Co4NiAl5 (P4/mmm) / r2SCAN+SOC / MCA constant 0.037 MJ/m³ / magnetocrystalline anisotropy (MCA) 0.0066 meV per magnetic atom
orthorhombic Ba2Ag2ZnO2Se2 (Cmce) / r²SCAN / modulus of elasticity in shear 31.2 GPa / Young's modulus E 79.1 GPa / ν 0.27 / mass density 6.68 g cm⁻³ / incompressibility K 55.5 GPa / universal anisotropy factor A_U 0.20
orthorhombic NbAuZnAl (Pmmm) / r²SCAN / reflectance (λ = 450 nm) 43 % / reflectance (λ = 550 nm) 43 % / reflectance (λ = 633 nm) 42 % / reflectance (λ = 650 nm) 43 %
YRuH5 (Immm) / r2SCAN shifted to the HSE06 gap / n (E ∥ a, λ = 589 nm) 2.69 / refractive index along the b axis at 589 nm 2.95 / index of refraction along c at a wavelength of 589 nm 2.73